1. Cl-covered Si(001)-2×1, band of the Ge-Cl stretch of Cl bonded to Ge (one mode per cell) at the reacting site before the step SiCl2(g) + Cl* → SiCl3* (at a surface Ge atom next to Ge), 2.4 nm² cell: DFT-PBEsol (remark: not checked against measurements; rough, from few k-points) infrared intensity (per cell, summed over both in-plane directions) 21 km/mol
2. a-SiO<sub>2</sub> with 4.1 surface OH sites per nm², band of the skeletal bend at CH bonded to two C and Hf (the lower in wavenumber of 2 such; 2 modes per cell) at the reacting site before the step O-H* + O-Hf(C5H5)(NMe2)2* → (O)2Hf(C5H5)(NMe2)* + HNMe2 (earlier: HfCp(NMe2)3 binds at O-H and loses NMe2 as HNMe2), 1.5 nm² cell: DFT-PBEsol (remark: not checked against measurements; one small patch, and a learned potential made the glass) infrared intensity (per cell, field normal to the surface) 0.1 km/mol